Q: What does DFT-r2SCAN give for Cu at the Σ3 (111)[1-10] symmetric tilt grain boundary in bcc Mo (dopant on Mo site, 2.91 dopant atoms/nm²)?
A: The d_min(Cu-Mo) is 2.41 Å, the net atomic charge of the Cu solute from Bader analysis is -0.67 e and the change in grain boundary normal expansion with respect to the clean boundary is -0.18 Å.